DFT results

formula; space group; system; method; work function [eV]
Fe2Mo; P6_3/mmc, hexagonal; (10-10) face, t_film = 12.0 Å; PBEsol; 4.48